Computed values

the Ti dopant at a symmetric tilt grain boundary in bcc Mo (Σ17, boundary plane (530), rotation axis [001]) (substituting for Mo, 3.46 solute atoms per nm²) was studied in r2SCAN meta-GGA (remark: the solute's site lies off the boundary plane), where its shortest titanium-molybdenum distance equals 2.69 Å, its closest Ti-Ti approach equals 3.15 Å, its Bader partial charge on the Ti solute equals 1.19 e and its increase in normal expansion over the pure, solute-free grain boundary equals 0.00 Å.